Calculated properties

When SnMoBa₂As₄ in P1 is calculated with r²SCAN, the ρ_calc is 5.84 g/cm^3, the formation energy with respect to competing phases is 129 meV per atom, the cohesive energy E_c is 3.76 eV per atom and the Fermi-level density of states is 0.42 per eV per atom.

When PdTa2O7 in Pnma is calculated with r2SCAN+rVV10, the ρ_calc is 8.41 g/cm^3, the formation energy with respect to competing phases is 38 meV per atom and the cohesive energy E_c is 6.41 eV per atom.

When IrB in P6̄m2 is calculated with r²SCAN, the ρ_calc is 15.67 g/cm^3, the formation energy with respect to competing phases is 46 meV per atom, the cohesive energy E_c is 6.87 eV per atom and the Fermi-level density of states is 0.41 per eV per atom.

We ran r2SCAN+U on NbNi₃O₆ in P1̄ and found that its ρ_calc is 5.88 g/cm^3, its formation energy with respect to competing phases is 43 meV per atom and its Fermi-level density of states is 0.07 per eV per atom.

When Ti3Sn8 in Pmmm is calculated with r²SCAN, the ρ_calc is 7.00 g/cm^3, the cohesive energy E_c is 3.83 eV per atom and the Fermi-level density of states is 0.27 per eV per atom.

When Ga3S7 in Cc is calculated with r2SCAN+rVV10, the ρ_calc is 3.18 g/cm^3, the formation energy with respect to competing phases is 71 meV per atom and the cohesive energy E_c is 3.60 eV per atom.

When IrAsS₃ in P1 is calculated with r2SCAN+rVV10, the ρ_calc is 6.11 g/cm^3, the formation energy with respect to competing phases is 48 meV per atom and the cohesive energy E_c is 4.36 eV per atom.

We ran r2SCAN+rVV10 on MoSi₂O₇ in P4bm and found that its ρ_calc is 2.91 g/cm^3, its formation energy with respect to competing phases is 74 meV per atom and its cohesive energy E_c is 6.15 eV per atom.